Calculated properties

Within HSE06 on r²SCAN geometries, an In atom (bonded to 6 O at 2.13 to 2.25 Å) (the higher in coupling of 2 such) in amorphous In-Ga oxide (In:Ga = 2:1) (defect-free, quenched sample 4) (remark: such values missed their lab check, which had only other elements; a learned potential made the glass; the sign means little, as η is near 1) is found to have a nuclear quadrupole interaction constant C_Q(¹¹⁵In) of 64 MHz. Within PBEsol on HSE06 geometries, Ge on Al's site next to Ti on Al's site in wurtzite AlN in P63mc (charge -1, spin 1/2, about Cs symmetry, nucleus: Ge with 3 N at 1.96 to 1.98 Å and 1 Ti at 2.62 Å, part of the defect, 2.62 Å from the atom with the most spin) (remark: the isotropic part lacks core polarization) is found to have a ⁷³Ge isotropic HF parameter a of 43.6 MHz and a ⁷³Ge axial hyperfine parameter b (defined by A∥ = a + 2b) of 1.60 MHz. Si replacing Mg (Si(Mg)) in Al2MgO4 spinel in #227 was studied in DFT (r2SCAN) (remark: this charge state isn't settled), where its net atomic charge of Si from Bader analysis, defect charge state +2 equals 3.30 e and its net atomic charge of Si from Bader analysis, defect charge state 0 equals 1.80 e. Within DFT (r2SCAN), an O atom (bonded to 4 In; 2.68 Å from the defect) at an O vacancy (charge +2; the missing O was bonded to 4 In; nearest metals In at 2.3 Å, In at 2.5 Å, In at 2.5 Å, In at 2.7 Å and In at 3.7 Å) in amorphous In2O3 (remark: such values missed their lab check; a learned potential made the glass) is found to have a ¹⁷O quadrupole coupling constant (C_Q) of 2.93 MHz and a quadrupolar asymmetry parameter ηQ of 0.89. The tungsten recoil atom in WS2 (2H phase, CN = 6 (S), 150-atom supercell, T = 0 K, r2SCAN+rVV10 lattice parameters, v₀ ∥ [-1 0.73 0.27 -0.02], 55° from a bond axis, miss distance 0.8 Å to the W atom 3.1 Å ahead) was studied in r²SCAN molecular dynamics, where its maximum PKA displacement at a recoil energy of 6.91 eV equals 0.87 angstrom, its maximum PKA displacement at a recoil energy of 11.9 eV equals 1.21 angstrom, its maximum PKA displacement at a recoil energy of 17.2 eV equals 1.83 angstrom, its maximum PKA displacement at a recoil energy of 20.6 eV equals 1.91 angstrom, its maximum PKA displacement at a recoil energy of 24.8 eV equals 2.01 angstrom and its maximum PKA displacement at a recoil energy of 29.7 eV equals 2.11 angstrom. Within DFT (PBEsol), the band of the C-C stretch of CH3 bonded to C (mixed with the skeletal bend at C bonded to three C and Hf; one mode per cell) at the reacting site after the step O-H* + Hf(MeCp)2Me(OMe) → O-Hf(MeCp)2(OMe)* + CH4 on alpha-cristobalite SiO2 (101) surface carrying 4.9 × 10¹⁴ single silanols/cm² (computational cell 1.6 nm² in area) (remark: not checked against measurements; another conformer than in r2SCAN+rVV10; the product may have lower forms) is found to have a surface-normal component of the infrared intensity per cell of 0.0 km/mol. gaseous AsOI2 (name: diiodooxoarsenic) was studied in binary-encounter-Bethe (BEB) theory on Hartree-Fock orbitals with an ωB97M-V threshold (remark: this method missed its lab check), where its peak electron-impact TICS equals 14.1 Å². Within r²SCAN ΔSCF on r²SCAN+rVV10 geometries, a C atom (in C2H6Al; bonded to 3 H and Al; one of 2 alike) of the adsorbed product of the step N-H* + AlMe3 → N-AlMe2* + CH4 on TiN(111) with a full NH adlayer extending the nitrogen sublattice (surface coverage 1.08 nm⁻²) (remark: not checked against measurements; an idealized termination; the product may have lower forms; the hole is probably overscreened in this small cell) is found to have a ΔBE(C 1s) vs. C bonded to 3 H and Al in AlMe3(g) (adsorbate-free surface work function added) of -3.05 eV and a final-state (screening) part of the C 1s shift (relative to C bonded to 3 H and Al in gaseous AlMe3, after adding the adsorbate-free surface's work function) of -1.62 eV. A vacancy–N defect pair (V(P)–N(P)) in zinc-blende GaP (charge +1, C1 symmetry, local vibrational mode: the highest of 3, mainly a stretch of Ga-N) was studied in DFT (r2SCAN), where its fraction of the mode's kinetic energy localized on the defect's N atom equals 0.91, its kinetic energy distribution (KED) fraction for one gallium atom 1.97 Å from the defect's nitrogen equals 0.07 and its angle of the mode eigenvector to a ⟨111⟩ axis at the defect's nitrogen atom equals 19 degrees. an isolated O2 molecule on free-standing 1L h-BN with a 4-atom pore formed by removing one N and its three nearest neighbours, whose 6 rim atoms are each bonded to one H (bound by physisorption) was studied in r²SCAN+rVV10, where its d(COM–sheet mid-plane) equals 2.29 angstrom, its in-plane separation between the molecular center of mass (COM) and the center of the defect equals 1.71 angstrom, its molecular-axis tilt from the membrane normal equals 75 degrees, its q_Bader(molecule) equals -0.01 e, its d_min(O_mol–H_sheet) equals 2.47 angstrom and its d_min(O_mol–B_sheet) equals 3.25 angstrom. Within r²SCAN+rVV10, a C atom (in C2H5; bonded to 3 H and C, and to Ta of the surface) of reacted GaEt3 (split into C2H5Ga (on Ta), C2H5 (on Ta), C2H4 (on Ta) and H (on Ta)) on uncovered (110) face of tantalum (surface coverage 0.81 nm⁻²) (remark: other products may be lower) is found to have a shortest C-H bond distance of 1.09 angstrom, a longest C-H bond distance of 1.15 angstrom, a C-C bond distance of 1.53 angstrom, a C(adsorbate)-Ta(surface) bond distance of 2.58 angstrom and a height h above the top non-H atom of the adsorbate-free slab of 2.7 angstrom. an added Mg atom in a-Mo2C (relaxed from the largest voids, site-averaged) was studied in DFT (r2SCAN) (remark: not checked against measurements; a learned potential made the glass), where its incorporation energy with respect to bulk Mg equals 1.75 eV. O-vacancy defect near the interface between SiO2 and Si(001) (5.9 Å into the amorphous SiO2 from interface 1, total charge 0, reaction: Si-Si + HCl → Si-Cl + H-Si) was studied in hybrid DFT (HSE06) (remark: one path at one site in one model; an end point may not be fully relaxed; may include a change elsewhere in the stack; not checked against measurements), where its activation barrier in the forward direction equals 2.04 eV, its reverse barrier equals 1.56 eV and its energy change of the reaction (products minus reactants) equals 0.47 eV. Within r²SCAN + one-dimensional multiphonon theory with HSE06 coupling, a H–Ti defect pair (H(i)–Ti(Hf)) in baddeleyite-type HfO2 (total spin moment of 0 μB in the +1 charge state and 1 μB in the 0 charge state, with a metastable structure in the +1 charge state) (remark: other routes probably dominate; such values missed their lab check badly, and real capture can be far faster) is found to have an electron trapping cross-section at 300 K, direct multiphonon mechanism, trap charge +1 before capture of 4.2e-15 cm². An ordered monolayer of the carboxylic acid C13H10O2 (R-COOH → RCOO* + ½ H2, R = biphenyl-4-yl) on bare Au(111) (3.92 molecules per nm², 2 per cell) was studied in r²SCAN+rVV10 on rev-vdW-DF2 geometries (remark: this kind of calculation missed its lab check; such changes were mostly too negative; without the herringbone reconstruction), where its ΔΦ equals -1.01 eV. Within DFT (r2SCAN), polar orthorhombic (Pca21) ZrO2 with Sn on 6.25% of the cation sites (clamped to the polar phase's (111) plane at +2% biaxial strain, in its own lowest orientation, one quasi-random Zr30Sn2O64 cell) (remark: not checked against measurements) is found to have a total energy relative to the ferroelectric orthorhombic (Pca2_1) film of 0.0 meV per formula unit. a Ge adatom on Hf(0001) was studied in DFT (PBEsol), where its shortest distance to an Hf atom at the transition state of the lowest-barrier hop equals 2.61 angstrom, its zTS − z_top(clean) for the lowest-barrier hop equals 1.77 angstrom and its absolute value of the Hirshfeld-projected spin moment on the adatom, easiest-hop TS equals 0.00 μ_B. A substrate-free layer, 0.45 nm thick, parallel to the (100) plane of HfN in #225 (at 300 K, for charge transport in the [001] direction in a slab of 2 atomic planes) was studied in RPBE on rescaled r²SCAN geometries (remark: not checked against measurements), where its ballistic conductance divided by width (Gb/W) equals 7.30 G₀/nm, its ballistic conductance per unit area equals 1.24 ×10¹⁵ S/m², its ratio of ballistic conductance per cross-sectional area to that of the bulk equals 1.19 and its conductivity normalised by its bulk value at the same constant τ equals 0.849. The band of the antisymmetric C-H stretch of CH3 bonded to Si (6 modes per cell) at the reacting site after the step S-H* + SiMe3(NMe2) → S-SiMe3* + HNMe2 on dimerized Ge(100)-(2×1) slab with one Ge–SH and one Ge–H bond per dimer (all Ge–SH on the same side of the row) (computational cell 1.3 nm² in area) was studied in rev-vdW-DF2 (remark: the product may have lower forms), where its avg. bond length (stretching bonds) equals 1.102 angstrom. Within DFT (PBEsol), a 3-atom Ni cluster on θ-TaN(0001), with a full layer of NH in the places of the next N (lowest flat-lying form) (remark: an idealized termination) is found to have a sum of the Bader charges of the cluster atoms of 1.10 e, a net Hirshfeld spin moment of the cluster of 0.3 μ_B and an E_adh, frozen free-cluster reference (positive = bound) of 5.97 eV. Within r²SCAN with HSE06 band edges, interstitial Pt in zinc-blende CdS in F-43m (remark: a lower state may be missing; spin-orbit coupling matters here, and is left out; less sure for a partly filled d or f shell) is found to have a double donor level (2+/1+) above Ev of 0.35 eV, a double donor level (2+/1+) below Ec of 1.75 eV, a donor level (1+/0) above Ev of 0.90 eV and a donor level (1+/0) below Ec of 1.21 eV. the gas-phase reaction of SiH3N(CH3)2 with CH3CH2OH giving SiH2(N(CH3)2)(OCH2CH3) and H2 was studied in transition-state theory with Eckart tunneling on CCSD(T)//ωB97X-D3(BJ) (remark: the same calculation in ωB97M-V missed its lab check on rates), where its decadic logarithm of the reaction rate constant in cm³ per molecule per second at 100 °C in the high-pressure limit equals -31.0, its decadic logarithm of the reaction rate constant in cm³ per molecule per second at 200 °C in the high-pressure limit equals -27.8, its decadic logarithm of the reaction rate constant in cm³ per molecule per second at 300 °C in the high-pressure limit equals -25.7 and its decadic logarithm of the reaction rate constant in cm³ per molecule per second at 400 °C in the high-pressure limit equals -24.1. Within harmonic transition-state theory on RPBE//rev-vdW-DF2, the reaction HI* → H* + I* on Ru(0001) precovered with 1.9 (Cp) per nm² (slab area 1.59 × 10⁻¹⁴ cm² per cell) is found to have a log10 kf(200 °C) in s⁻¹ of 11.1, a log10 kf(300 °C) in s⁻¹ of 11.4, a log10 kf(400 °C) in s⁻¹ of 11.6 and a log10 of the reverse rate constant in s⁻¹ at 300 °C, per site at unit coverages of -7.5. Within hybrid DFT (HSE06), a vacancy–Nb defect pair (V(O)–Nb(Zr)) in monoclinic ZrO2 in #14 (charge -2, spin 1/2, on the O site with 4 Zr at a mean 2.21 Å, about C1 symmetry, nucleus: Zr with 6 O at 2.08 to 2.26 Å, 3.2 Å from the atom with the most spin) (remark: hardly checked against measurements for such a metal; the isotropic part is numerically unsure by about 3 MHz; the isotropic part lacks core polarization) is found to have an a_iso(⁹¹Zr) of 18.6 MHz.